Calculated properties

anticotunnite sodium sulfide, (001) face, film 16.6 angstroms in thickness; DFT-PBEsol; average nearest-neighbour interatomic distance 2.729 Å; distance between the top and bottom atomic planes of the slab 14.99 Å; minimum atomic pair distance r_min 2.645 Å
GeSnO4 [P21/c], (001) surface, 10.3 Å film; DFT-PBE; average nearest-neighbour interatomic distance 1.883 Å; distance between the top and bottom atomic planes of the slab 9.638 Å; minimum atomic pair distance r_min 1.768 Å
stishovite (silica), (001) face, film 8.0 angstroms in thickness; DFT-PBEsol; average nearest-neighbour interatomic distance 1.695 Å; distance between the top and bottom atomic planes of the slab 6.962 Å; minimum atomic pair distance r_min 1.661 Å
RuNiGe2 [P21], (001) face, film 9.5 angstroms in thickness; DFT-PBEsol; average nearest-neighbour interatomic distance 2.382 Å; distance between the top and bottom atomic planes of the slab 8.920 Å; minimum atomic pair distance r_min 2.339 Å
Ga3PSb2 [Imm2], (010) face, film 19.0 angstroms in thickness; DFT-PBE; average nearest-neighbour interatomic distance 2.490 Å; distance between the top and bottom atomic planes of the slab 17.37 Å; minimum atomic pair distance r_min 2.362 Å
LaGaTe3 [P3m1], 2D form, 1 monolayer; PBE+D3(BJ); average nearest-neighbour interatomic distance 2.815 Å; height difference Δz between the highest and lowest atoms 7.467 Å; length of lattice vector a 4.396 Å
AgAl [I41/amd], (001) face, film 8.4 angstroms in thickness; DFT-PBE; average nearest-neighbour interatomic distance 2.858 Å; distance between the top and bottom atomic planes of the slab 6.288 Å; minimum atomic pair distance r_min 2.857 Å
LiAgCl2 [P4/mmm], (110) face, film 5.3 angstroms in thickness; DFT-PBEsol; average nearest-neighbour interatomic distance 2.537 Å; distance between the top and bottom atomic planes of the slab 3.239 Å; minimum atomic pair distance r_min 2.419 Å
Bi4Sb2S9, 2D form; DFT-PBEsol; average nearest-neighbour interatomic distance 2.710 Å; height difference Δz between the highest and lowest atoms 6.610 Å; length of lattice vector a 3.941 Å; b-axis length 20.53 Å; mean separation ⟨d⟩ between sulfur and its 3 closest neighbors 2.769 Å
ordered Hf0.5Ti0.5Si2 [F222], (110) face, film 8.5 angstroms in thickness; DFT-PBEsol; average nearest-neighbour interatomic distance 2.530 Å; distance between the top and bottom atomic planes of the slab 7.562 Å; minimum atomic pair distance r_min 2.463 Å
HfSnTeSSe2, 2D form; DFT-PBE; average nearest-neighbour interatomic distance 2.663 Å; height difference Δz between the highest and lowest atoms 3.545 Å; length of lattice vector a 7.661 Å; b-axis length 7.680 Å; mean separation ⟨d⟩ between sulfur and its 3 closest neighbors 2.598 Å; mean separation ⟨d⟩ between tellurium and its 3 closest neighbors 2.973 Å
ordered W0.5Mo0.5Ni2 [C2/m], (100) face, film 15.2 angstroms in thickness; DFT-PBEsol; average nearest-neighbour interatomic distance 2.511 Å; distance between the top and bottom atomic planes of the slab 13.84 Å; minimum atomic pair distance r_min 2.487 Å
TiNiGe2 [Pmn21], (100) face, film 5.8 angstroms in thickness; DFT-PBEsol; average nearest-neighbour interatomic distance 2.477 Å; distance between the top and bottom atomic planes of the slab 4.315 Å; minimum atomic pair distance r_min 2.346 Å
YSn3 [Pm-3m], (111) face, film 13.3 angstroms in thickness; DFT (LDA); average nearest-neighbour interatomic distance 3.113 Å; distance between the top and bottom atomic planes of the slab 10.76 Å; minimum atomic pair distance r_min 3.067 Å
gallium phosphate [I-4], (100) face, film 9.9 angstroms in thickness; DFT-PBEsol; average nearest-neighbour interatomic distance 1.588 Å; distance between the top and bottom atomic planes of the slab 9.189 Å; minimum atomic pair distance r_min 1.461 Å
Pb2SnSe2Te [Imm2], (100) face, film 6.5 angstroms in thickness; DFT-PBEsol; average nearest-neighbour interatomic distance 2.919 Å; distance between the top and bottom atomic planes of the slab 4.327 Å; minimum atomic pair distance r_min 2.755 Å
tantalum disilicide, (001) thin film, thickness ~9 Å, Zr replacing the outermost Ta atoms; DFT-PBE; average nearest-neighbour interatomic distance 2.584 Å; height difference Δz between the highest and lowest atoms 6.882 Å; substituent–host NN distance in the slab 2.711 Å
TiWC2 [R-3m], (11-20) face, film 4.5 angstroms in thickness; DFT (LDA); average nearest-neighbour interatomic distance 2.068 Å; distance between the top and bottom atomic planes of the slab 3.078 Å; minimum atomic pair distance r_min 2.025 Å
NbWCN [Cm], (010) surface, 5.8 Å film; DFT (LDA); average nearest-neighbour interatomic distance 2.067 Å; distance between the top and bottom atomic planes of the slab 4.280 Å; minimum atomic pair distance r_min 1.983 Å
Cs2PdC2 [P-3m1], (11-20) face, film 8.6 angstroms in thickness; DFT-PBE; average nearest-neighbour interatomic distance 2.164 Å; distance between the top and bottom atomic planes of the slab 5.854 Å; minimum atomic pair distance r_min 1.272 Å
sodium plumbite [P212121], (010) face, film 10.1 angstroms in thickness; DFT-PBEsol; average nearest-neighbour interatomic distance 2.219 Å; distance between the top and bottom atomic planes of the slab 9.745 Å; minimum atomic pair distance r_min 2.167 Å
scheelite-type yttrium chromate(V), (001) face, film 11.1 angstroms in thickness; DFT-PBEsol; average nearest-neighbour interatomic distance 1.798 Å; distance between the top and bottom atomic planes of the slab 10.16 Å; minimum atomic pair distance r_min 1.669 Å
GaAl2Sb3 [P3m1], (11-20) face, film 4.3 angstroms in thickness; DFT-PBEsol; average nearest-neighbour interatomic distance 2.611 Å; distance between the top and bottom atomic planes of the slab 2.765 Å; minimum atomic pair distance r_min 2.600 Å
θ-tantalum nitride, (11-20) face, film 4.4 angstroms in thickness; DFT-PBEsol; average nearest-neighbour interatomic distance 2.104 Å; distance between the top and bottom atomic planes of the slab 2.761 Å; minimum atomic pair distance r_min 2.060 Å